Calculated properties

the aqueous cleavage of the Hf-O bond of Hf(OH)3-OTi(OH)3 (a cluster model of doped or mixed HfO2) by H2O2 (keeping its O-O bond), 3 further explicit waters, etchant at 1 mol/L, a path on which the metal first binds the new group by ωB97M-V/C-PCM//B3LYP-D4 (remark: this method missed its lab check; includes the metal's uptake of water; the metal may hold too few waters; forms with a further bridge, which can be much lower, were left out) -> Gibbs energy of the third intermediate relative to the separated reactants (with the bond whole and a new group other than water on the metal, 25 °C) -53.7 kJ/mol, Gibbs energy of the fourth transition state relative to the separated reactants (Hf-O breaks, 25 °C) -23.2 kJ/mol
the aqueous cleavage of the Si-O bond of SiF3-OHf(OH)3 (a cluster model of a silicate of Hf) by HF, 3 further explicit waters, etchant at 1 mol/L, associative path by r2SCAN-D4/SMD//B3LYP-D4 (remark: this method missed its lab check; includes the metal's uptake of water; the metal may hold too few waters; forms with a further bridge, which can be much lower, were left out) -> Gibbs energy of the third intermediate relative to the separated reactants (adduct, 25 °C) -57.8 kJ/mol, Gibbs energy of the fourth intermediate relative to the separated reactants (adduct, 25 °C) -57.5 kJ/mol, Gibbs energy of the fifth transition state relative to the separated reactants (Si-O breaks, 25 °C) -32.5 kJ/mol, Gibbs energy of the product complex relative to the separated reactants (25 °C) -53.0 kJ/mol
aqueous-phase Si–N bond breaking by HF in silicon nitride modeled by the Si(NH2)2(OH)-NHSiH3 cluster, with 6 extra explicit water molecules and 1 M etchant, via an associative route by LC-ωPBE-D3(BJ)/SMD//B3LYP-D4 (remark: this method missed its lab check) -> Gibbs energy of the third intermediate relative to the separated reactants (adduct, 25 °C) -50.5 kJ/mol, Gibbs energy of the fourth transition state relative to the separated reactants (Si-F forms, 25 °C) -13.1 kJ/mol, Gibbs energy of the fourth intermediate relative to the separated reactants (adduct, 25 °C) -63.0 kJ/mol, Gibbs energy of the fifth transition state relative to the separated reactants (H transfer, 25 °C) -36.8 kJ/mol, Gibbs energy of the fifth intermediate relative to the separated reactants (adduct, 25 °C) -35.8 kJ/mol, Gibbs energy of the sixth intermediate relative to the separated reactants (adduct, 25 °C) -33.9 kJ/mol
aqueous-phase reaction of H2O2 with the gallium silicate model cluster Ga(OH)2(H2O)–OSi(OH)3 that breaks the Ga–O bond but preserves the O–O bond, 3 extra explicit H2O, [etchant] = 1 M, incoming ligand coordinates to the metal first by ωB97M-V/SMD//B3LYP-D4 (remark: this method missed its lab check; includes the metal's uptake of water; the metal may hold too few waters; forms with a further bridge, which can be much lower, were left out) -> Gibbs energy of the third intermediate relative to the separated reactants (with the bond whole and a new group other than water on the metal, 25 °C) 19.2 kJ/mol, Gibbs energy of the fourth transition state relative to the separated reactants (Ga-O breaks, 25 °C) 37.2 kJ/mol, Gibbs energy of the product complex relative to the separated reactants (25 °C) 14.8 kJ/mol
H2SO4-assisted hydrolysis of the Si–N bond in the silicon nitride cluster model Si(NHSiH3)2(OH)-NHSiH3 in aqueous solution, microsolvated by 3 additional H2O, c(preassociated etchant) = 1 mol/L, associative path by ωB97M-V/SMD//B3LYP-D4 (remark: this method missed its lab check) -> Gibbs energy of the third intermediate relative to the separated reactants (adduct, 25 °C) -6.1 kJ/mol
aqueous-phase scission of the zirconium–oxygen bond in Zr(OH)3-OZr(OH)3 (a molecular model for ZrO2) by the HF2⁻ ion, +1 explicit H₂O, etchant 1 mol/L, metal coordinates the incoming group first by ωB97M-V/SMD//B3LYP-D4 (remark: this method missed its lab check; includes the metal's uptake of water; the metal may hold too few waters; with so few waters the separated reactants lie too high, so the etchant seems too reactive; forms with a further bridge, which can be much lower, were left out) -> Gibbs energy of the third intermediate relative to the separated reactants (with the bond whole and a new group other than water on the metal, 25 °C) -123.9 kJ/mol, Gibbs energy of the product complex relative to the separated reactants (25 °C) -72.9 kJ/mol
the aqueous cleavage of the Si-N bond of SiF3-NHBH2 (a cluster model of SiBN) by acid hydrolysis with H3O⁺, 3 further explicit waters, etchant at 1 mol/L, associative path by ωB97M-V/C-PCM//B3LYP-D4 (remark: this method missed its lab check; probably too high, as the hydronium must stay beside the bond) -> Gibbs energy of the third intermediate relative to the separated reactants (adduct, 25 °C) 50.0 kJ/mol, Gibbs energy of the fourth transition state relative to the separated reactants (Si-N breaks and H transfer, 25 °C) 89.6 kJ/mol, Gibbs energy of the product complex relative to the separated reactants (25 °C) 20.6 kJ/mol
H2O2-induced oxidation in water of the Al–P linkage in an AlCl2(H2O)–PH2 cluster representing AlP, reactants plus 3 explicit H2O, etchant conc. 1 M, multistep oxidative route by DLPNO-CCSD(T)/CBS//B3LYP-D4 plus ωB97M-V/SMD solvation (remark: this method missed its lab check; includes the metal's uptake of water; the metal may hold too few waters) -> Gibbs energy of the third intermediate relative to the separated reactants (with the bond whole and a new group other than water on the metal, 25 °C) -44.3 kJ/mol, Gibbs energy of the fourth transition state relative to the separated reactants (P-O forms, Al-P breaks, O-O breaks and 2 H transfers, 25 °C) 13.9 kJ/mol, Gibbs energy of the product complex relative to the separated reactants (25 °C) -446.0 kJ/mol
the aqueous cleavage of the Si-N bond of Si(NHSiH3)3-NH2 (a cluster model of silicon nitride) by NH3, 3 further explicit waters, etchant at 1 mol/L, associative path by ωB97M-V/C-PCM//B3LYP-D4 (remark: this method missed its lab check) -> Gibbs energy of the third intermediate relative to the separated reactants (adduct, 25 °C) 72.7 kJ/mol, Gibbs energy of the fourth transition state relative to the separated reactants (Si-N breaks, 25 °C) 73.6 kJ/mol, Gibbs energy of the product complex relative to the separated reactants (25 °C) 10.4 kJ/mol